First-principles data

NbTiMoS6 in P3m1 | r2SCAN+D3(BJ) | formation energy per atom: -1.24 eV atom⁻¹
FeBi2PbO6 in R3, R3 ordering, 100% unlike pairs | HSE06 | computed band-gap energy: 0.82 eV
Sc4TiAsTe2 in P2/m | r2SCAN (remark: not the ground state) | volume per atom: 24.1 Å^3/atom
Fr2NiH4 in I4/mmm | PBEsol (remark: doubtful) | low-frequency dielectric constant: 7.1
MgHg4S3Se2 in R3m | PBEsol | elastic stiffness c44: 13.42 GPa | ν (Hill average): 0.373 | polycrystalline longitudinal sound velocity: 3.316 km/s | polycrystalline transverse sound velocity: 1.491 km/s | Debye temperature from elastic constants: 168.8 K
SnSiO4 in P312, under biaxial strain of +3% in the (0001) plane, other dimensions fixed | mBJ | CBM effective mass: 0.93 m_e
Sr3NiN2O in P4/mmm | vdW-DF-cx | net magnetization: 0.00 μB/atom
Hg3Mg5S7Se in P3m1 | HSE06 | volume per atom: 24.4 Å^3/atom
SrYZn2Ga2 in P-3m1 | HSE06 | computed band-gap energy: 0.00 eV
TaCo2Al5 in I4/mmm, at 3 GPa | PBEsol | volume per atom: 13.2 Å^3/atom
C2HgN2Se2 in P21/c, -1% uniaxial strain along [010] | PET-OMAD-S+D3(BJ) (machine-learned potential) | volume per atom: 19.3 Å^3/atom
Mn3Pt2Fe3 in R-3m, at 1.5 GPa | PET-OMat-S (machine-learned potential) (remark: not the ground state) | volume per atom: 13.2 Å^3/atom
La4Au3Pb in Pmm2, at the lattice parameters of La4Au3Ge | r2SCAN | density of electronic states g(E) within roughly 0.2 eV on either side of the Fermi level: 0.879 states/eV per atom | VRH shear modulus G: 15.59 GPa | Young's modulus E in the Hill approximation: 43.89 GPa | ν (Hill average): 0.408 | polycrystalline longitudinal sound velocity: 3.151 km/s | polycrystalline transverse sound velocity: 1.243 km/s
Fe3Al2Si in P-3m1, biaxial ε∥ = +1%, (0001) plane | PBEsol+DMFT | maximum dynamically screened moment of a d shell in the paramagnetic state: 0.326 Bohr magnetons | largest unscreened (instantaneous) d-shell local moment: 1.647 Bohr magnetons | quasiparticle mass enhancement factor m*/mb: 1.457
Fe3Pt2Ni in C2/m, at 9 GPa | HSE06 | density of electronic states g(E) within roughly 0.2 eV on either side of the Fermi level: 0.409 states/eV per atom | spin polarisation near the Fermi level: -36.84 % | largest on-site spin moment: 3.322 Bohr magnetons
C12H12Te4 in C2/m, at 4.5 GPa | rVV10 (remark: doubtful: the gap is so narrow that the bands may be crossed or inverted) | computed band-gap energy: 0.09 eV
Ca2Si3O8 in C2/m, under biaxial strain of +1% in the (001) plane, other dimensions fixed | PBEsol | computed band-gap energy: 4.28 eV
CuCd2GaS4 in I-42m, [001] axis strained by -1.5%, remaining dimensions unchanged | MACE-MPA-0 (machine-learned potential) | ΔE vs. the undeformed cell: 1.344 meV/atom | σ (uniaxial, tension positive): -1.270 GPa
BaLiZnAl in R3m | HSE06 (remark: doubtful: it includes the strain energy of another functional's geometry) | formation energy per atom: -0.23 eV atom⁻¹
SrY2S3 in P-3m1, P-3m1 ordering, 33% unlike pairs | HSEsol | computed band-gap energy: 0.00 eV
LiLa2FeO6 in R-3, biaxial ε∥ = -2%, (11-20) plane | HSE06 (remark: not the ground state) | volume per atom: 10.9 Å^3/atom
PbCdSn2Se4 in Cmme | PBEsol | volume per atom: 25.9 Å^3/atom
YIn2AlAs4 in I4/mmm | PET-MAD-S 1.6 (machine-learned potential) | formation energy per atom: -0.51 eV atom⁻¹
V4S6TeSe in P1 | r2SCAN+D3(BJ) | volume per atom: 18.8 Å^3/atom